Computed values

Q: What does LDA on r2SCAN+rVV10 geometries give for a free-standing (100) film of 6 cation layers cut from polar orthorhombic (Pca21) ZrO2 (polar axis c, 1×2 cell, bare, doped with 1 Sn for Zr per 51 Å² cell, dopants in the outermost cation layer) (remark: the same calculation in r2SCAN+rVV10 missed its lab check; the doped film is only metastable; the doped film is only metastable with the dopants in the middle)?
A: The segregation energy from the film's middle (negative if favorable) is -0.368 eV per Sn.